Computed values

c-Si, Tc$_\text{i}$ defect, charge 0, spin 1/2, about D2d symmetry, nucleus: Si with 4 Si at 2.35 to 2.36 Å, 4.52 Å from the atom with the most spin, mean of 8 alike by HSE06 hybrid DFT (remark: sensitive to the k-mesh) => net spin on the atom (in its Voronoi cell) 0.007 electrons, net s spin on the atom (in its PAW sphere) 0.002 electrons, net p spin on the atom (in its PAW sphere) 0.002 electrons